Computed values

When Lu4O [Pm-3m] is calculated with HSE06 (remark: without LO-TO splitting), the highest zone-center phonon is 219 cm⁻¹.
When InGa2AlSb4 [I-4] is calculated with evGW@r2SCAN, the calculated smallest direct gap is 1.217 eV.